Calculated properties

- a-InGaO (In:Ga = 2:1), O atom (bonded to 3 In; 3.15 Å from the defect) at interstitial H (charge -1; as a hydroxyl; nearest metals Ga at 2.4 Å, In at 2.7 Å, In at 2.8 Å, In at 2.8 Å and In at 3.2 Å): LAK on r2SCAN geometries (remark: such values missed their lab check; a learned potential made the glass; it may ionize in a larger cell; metals trap two of the electrons, and in HSE06 such forms are almost never as stable as charge +1) ¹⁷O C_Q 4.31 MHz
- Si(100)-(2×1)-H with singly H-terminated dimer atoms, reaction Si-H* + SiHCl3 → Si-SiHCl2* + HCl (ligand exchange on a hydrogen-ended surface), 1.18 nm² slab cell: transition-state theory on RPBE//r2SCAN+rVV10 (remark: not checked against measurements) log10 of the reaction rate per free site in s⁻¹ from the gas at 1 Torr and 100 °C -33.9, log10 of the reaction rate per free site in s⁻¹ from the gas at 1 Torr and 200 °C -26.4, log10 of the reaction rate per free site in s⁻¹ from the gas at 1 Torr and 300 °C -21.5, log10 of the reaction rate per free site in s⁻¹ from the gas at 1 Torr and 400 °C -17.9
- gaseous AlH2(tBu), name: (tert-butyl)dihydridoaluminium: r2SCAN-D4//ωB97X-D3(BJ) (remark: this method's mean absolute error is over its lab check's limit) ionization energy without geometry relaxation 8.67 eV
- amorphous SiO2 with one OH group to six Si (modelled as Si36O75H6), reaction Si-OH + HF → Si-F + H2O of one molecule with one Si-OH bond, at one 1.6 Å bond picked for a low product, with the attacked Si bonded to 4 O, and the leaving O to 1 H and 1 Si at an angle of 118° to the bond: r2SCAN on r2SCAN+rVV10 geometries (remark: barely checked against measurements; the glass is a bond-switching model; probably about 0.2 eV too low, to judge by coupled cluster on molecules; the highest of 2 saddles) energy of the activated complex relative to the free gas and the bare glass 0.87 eV, E_a (from the molecule's lowest state next to the bond) 1.07 eV
- second transition state in the aqueous cleavage of the Ti-N bond of Ti(OOH)(OH)2-NHTi(OH)3 (a cluster model of titanium nitride in peroxide) by HF, 3 further explicit waters, etchant at 1 mol/L, a path on which the metal first binds the new group; at this point: Ti-N breaks: ωB97M-V/SMD//B3LYP-D4 WBI(Ti–N_leaving) 0.06, IAO atomic charge at the Ti centre 1.51 e, leaving-nitrogen IAO charge -0.90 e
- short-circuited LaNiO3/BaTiO3/LaNiO3 (001) capacitor with a tetragonal P4mm film and LaO-terminated electrodes, 17 cation planes with TiO2 outermost, LaNiO3 (Pm-3m perovskite) strained to the film's in-plane cell, sharp-interface monodomain model: r2SCAN+rVV10 (remark: not checked against measurements; carriers spilled into the film in r2SCAN+rVV10, so barriers and fields reflect a pinned band edge, not the interface) thickness-direction zero-field polarization of the structure midway through the film 19.3 μC/cm², electric flux density D at mid-thickness of the film 18.2 μC/cm²
- Al(N(CH3)2)2(CH3) adsorbed on Al-terminated Al3Ti(110): rev-vdW-DF2 (remark: this method missed its lab check on binding energies) harmonic ΔG_ads at 200 °C, 10 Pa -0.97 eV, harmonic ΔG_ads at 300 °C, 10 Pa -0.63 eV, harmonic ΔG_ads at 400 °C, 10 Pa -0.30 eV
- substitutional nitrogen impurity (N_O) in amorphous In-Ga-Zn-O of composition In:Ga:Zn = 1:3:2, O position, pre-defect bond distances (Å): 1.85 (Ga), 2.06 (In), 2.12 (In), 2.47 (Zn): DD-PBE0 (remark: a learned potential made the glass; not checked against measurements, and a related check on crystals missed; a single hole may be bound too weakly; one site in one model) E_CBM - E(+/0) 2.29 eV, E_CBM - E(0/-) 1.47 eV, E(+/0) - E_VBM 1.78 eV, E(0/-) - E_VBM 2.61 eV
- cyclo[CH(SiCl3)CHCHCHCH]* on Co/Si-terminated CoSi(100): RPBE//rev-vdW-DF2 (remark: the same calculation in rev-vdW-DF2 missed its lab check) E_ads (negative if bound) -0.02 eV, formation energy ΔE_f with respect to gaseous HCl, SiH4, CH4 and H2 4.49 eV
- a-InGaZnO4, O atom (bonded to 1 In, 1 Ga and 1 Zn; 1.90 Å from the defect) at interstitial H (charge -1; as a hydroxyl; nearest metals Ga at 2.3 Å, Ga at 2.4 Å, Zn at 2.4 Å, In at 2.6 Å and Zn at 2.7 Å): HSE06 on r2SCAN geometries (remark: such values missed their lab check; a learned potential made the glass; it may ionize in a larger cell; metals trap two of the electrons, and in HSE06 such forms are almost never as stable as charge +1; includes a lasting rearrangement of the glass) ¹⁷O C_Q 4.79 MHz
- pristine ruthenium (0001) substrate, C atom (bonded to 2 H and 2 C, and to Ru of the surface) of intact adsorbed 3-hexyne, adsorbate coverage of 0.99 per nm²: PBEsol ΔSCF on r2SCAN+rVV10 geometries (remark: not checked against measurements) core-level C 1s binding-energy shift (relative to C bonded to 2 H and 2 C in gaseous hexyne, after adding the adsorbate-free surface's work function) -1.28 eV
- wurtzite GaN with Zn on 12.5% of the cation sites and Sn on 12.5% of the cation sites, stress-free, one quasi-random Ga36Zn6Sn6N48 cell, single domain: PBEsol (remark: not checked against measurements; the gap is narrow, which makes responses unsure) piezoelectric stress constant e33 0.88 C/m2, piezoelectric stress constant e31 -0.48 C/m2, piezoelectric stress constant e15 -0.32 C/m2, e31,f -0.73 C/m2
- [Fe(C3H4N2)(H2O)5]³⁺ in aqueous solution, octahedral, sextet, ligand bound by 1 ring N, protonated at ring N; ligand, in any protonation state: pyrazole: B3LYP-D4/C-PCM with no outer waters highest harmonic vibrational frequency 3799 cm^-1
- GaN (space group P6_3mc) doped with 9.2×10²⁰ cm⁻³ of Cd replacing 2.08% of the Ga atoms, neutral dopants in a periodic supercell, undoped r2SCAN lattice parameters, without SOC: TASK on r2SCAN geometries (remark: not checked against measurements; the mass is rough, as the band is strongly mixed) band velocity at the Fermi surface normalized to the undoped band's (corrected for the dopant array's band folding) 0.77
- gas-phase EI fragmentation pathway GeOI + e⁻ → GeI + O⁺ + 2e⁻: CCSD(T)//ωB97X-D3(BJ) (remark: not checked against measurements) thermodynamic threshold (T = 0 K) 17.71 eV
- the gas-phase dissociation NbOBr3 → NbBr3 + O: PBE0-D3(BJ)//ωB97X-D3(BJ) (remark: not checked against measurements) bond dissociation energy D_0 7.27 eV
- ferroelectric NbLiO3 (R3c), Sb on the Li site (Sb_Li), Δμ_i = 0 for all elements, relative to the elemental phases: HSE06 (remark: not checked against measurements) ΔH_f (E_F = E_VBM + E_g/2) 1.01 eV, stable charge state q at midgap E_F 4 e, charge-state +4 formation energy (E_F at the VB maximum) -9.45 eV, charge-state +2 formation energy (E_F at the VB maximum) -2.60 eV
- missing oxygen atom in amorphous In-Zn oxide with an In-to-Zn atomic ratio of 1:3, 153-atom supercell, sample 5: DD-PBE0 + transition-state theory with r2SCAN prefactors (remark: a learned potential made the glass; not checked against measurements) log₁₀(D / cm² s⁻¹) in charge state +2 at 100 °C -16.3, log₁₀(D / cm² s⁻¹) in charge state +2 at 200 °C -12.9, log₁₀(D / cm² s⁻¹) in charge state +2 at 300 °C -10.8, log₁₀(D / cm² s⁻¹) in charge state +2 at 400 °C -9.2
- an O vacancy near the interface of SiO2 on the polar faces of GaN, 3.6 Å into the amorphous SiO2 from interface 1, the Ga face, (0001), of GaN against SiO2, at a site bonded to 2 Si: HSE06 (remark: one site in one model) net spin magnetic moment in charge state 0 0.00 μ_B, shortest Si···Si separation across the vacancy, charge state 0 2.71 Å
- PdY (Cmcm), r²SCAN meta-GGA geometry, axes labelled b, c, a from longest to shortest: r2SCAN + SOC G/A (ballistic) across (111) 0.663 ×10¹⁵ S/m²
- 4H-SiC (P63mc), interstitial Si, 4H polytype, charge +4, C3v symmetry, atom: the defect's Si, with 4 C and 6 Si as neighbours: r2SCAN largest principal self-force constant with all other atoms frozen 32.6 eV/Å², self-force constant along the middle principal axis with the rest of the lattice frozen 32.3 eV/Å², minimum principal value of the onsite force-constant tensor Φ_ii (all other atoms clamped) 32.2 eV/Å²
- gaseous Se(iPr)2, name: diisopropylselenium: ωB97X-D3(BJ) zero point energy (ZPE) 5.166 eV
- L12 Rh3Ta: TASK (remark: not checked against measurements) A_FS (sum of spin-up and spin-down) 32.1 Å⁻², v_F (Fermi-surface average) 6.66 ×10⁵ m/s, DOS at E_F 0.477 states/(eV atom)
- hydroxylated α-cristobalite SiO2(101) with 4.9 single silanols per nm², reaction O-Hf(C5H5)(NMe2)2* + H2O + H2O → O-Hf(C5H5)(NMe2)(OH)* + HNMe2 + H2O (co-reactant's ligand exchange; following O-H* + HfCp(NMe2)3 → O-Hf(C5H5)(NMe2)2* + HNMe2; the grafted Hf is bonded to one O of the surface), 1.63 nm² slab cell: r2SCAN+rVV10 bond distance of the new Hf-O bond in the product state 1.91 Å